Compound	Space group	Functional	Remark	ΔH$_{mix}$ relative to Al$_{5}$S$_{6}$ (C2/m) and Y$_{5}$S$_{6}$ (C2/m) [meV atom⁻¹]
Al$_{3}$Y$_{2}$S$_{6}$	C2	DFT-r2SCAN	doubtful: the cell and its end members may not have kept one structure	83.97